compound	space group	system	functional	remark	result
3C-SiC	F4̄3m	fluorine replacing carbon, lowest-energy configuration for each charge state	DD-r2SCAN	not checked against measurements	P_min (q = +2, E_F at VBM), lowest principal value of the elastic dipole tensor P_ij (P > 0 for expansion) 7.3 eV; middle eigenvalue of the elastic dipole tensor, charge state +2, E_F at the valence band maximum (positive for lattice expansion) 7.3 eV; P_1 in the +2 charge state for E_F = E_v (elastic dipole principal values ordered P_1 ≥ P_2 ≥ P_3, positive for dilatation of the crystal) 7.6 eV
diamond (C)	-	copper at a substitutional site, lowest-energy configuration for each charge state	DD-r2SCAN	-	P_min (q = -1, E_F at VBM), lowest principal value of the elastic dipole tensor P_ij (P > 0 for expansion) 21.7 eV; middle eigenvalue of the elastic dipole tensor, charge state -1, E_F at the valence band maximum (positive for lattice expansion) 22.1 eV; P_1 in the -1 charge state for E_F = E_v (elastic dipole principal values ordered P_1 ≥ P_2 ≥ P_3, positive for dilatation of the crystal) 37.3 eV
anatase TiO₂	-	defect pair of aluminum replacing titanium and an oxygen monovacancy, lowest-energy configuration for each charge state	DD-r2SCAN	not checked against measurements	P_min (q = +1, E_F at VBM), lowest principal value of the elastic dipole tensor P_ij (P > 0 for expansion) -2.7 eV; middle eigenvalue of the elastic dipole tensor, charge state +1, E_F at the valence band maximum (positive for lattice expansion) 5.2 eV; P_1 in the +1 charge state for E_F = E_v (elastic dipole principal values ordered P_1 ≥ P_2 ≥ P_3, positive for dilatation of the crystal) 9.3 eV
monoclinic Ga₂O₃	-	defect pair of germanium replacing gallium and an oxygen interstitial, lowest-energy configuration for each charge state	r2SCAN meta-GGA	not checked against measurements	P_min (q = +1, E_F at VBM), lowest principal value of the elastic dipole tensor P_ij (P > 0 for expansion) 2.5 eV; middle eigenvalue of the elastic dipole tensor, charge state +1, E_F at the valence band maximum (positive for lattice expansion) 8.1 eV; P_1 in the +1 charge state for E_F = E_v (elastic dipole principal values ordered P_1 ≥ P_2 ≥ P_3, positive for dilatation of the crystal) 15.9 eV
hcp Co	P63/mmc	vanadium (V, which isn't a vacancy) on Co's site	DFT (PBEsol)	the same calculation in RPBE missed its lab check	lowest principal value of the force dipole tensor (positive when it dilates the crystal) 0.2 eV; intermediate eigenvalue of the elastic dipole tensor (positive for lattice expansion) 1.3 eV; largest principal value of the elastic dipole tensor (positive for lattice expansion) 1.3 eV
khatyrkite (CuAl₂)	-	nickel replacing aluminum	DFT (PBEsol)	not checked against measurements	lowest principal value of the force dipole tensor (positive when it dilates the crystal) -7.8 eV; intermediate eigenvalue of the elastic dipole tensor (positive for lattice expansion) -5.3 eV; largest principal value of the elastic dipole tensor (positive for lattice expansion) -1.9 eV
wurtzite AlN	-	defect pair of oxygen replacing nitrogen and an aluminum monovacancy, lowest-energy configuration for each charge state	DD-r2SCAN	the spin is unsure; not checked against measurements	algebraically smallest eigenvalue of P_ij, the elastic dipole tensor, in the 0 charge state (positive if the crystal expands) 1.8 eV; middle principal value of the elastic dipole tensor P_ij at q = 0 (positive = expands the crystal) 1.9 eV; largest principal value of the elastic dipole tensor in charge state 0 (positive for lattice expansion) 6.5 eV
monoclinic ZrO2	P21/c	Mg on Zr's site next to a vacancy of O, in its lowest form at each charge	HSE06 hybrid DFT	not checked against measurements	algebraically smallest eigenvalue of P_ij, the elastic dipole tensor, in the 0 charge state (positive if the crystal expands) -7.5 eV; middle principal value of the elastic dipole tensor P_ij at q = 0 (positive = expands the crystal) -2.5 eV; largest principal value of the elastic dipole tensor in charge state 0 (positive for lattice expansion) 0.7 eV